Calculated properties

Al7NAs6 in R3 by r2SCAN+D3(BJ)-ATM => CBM effective mass 0.31 m₀
lithium hafnium rhodium silicide LiHfRhSi in F-43m by TM (remark: doubtful) => CBM effective mass 1.19 m₀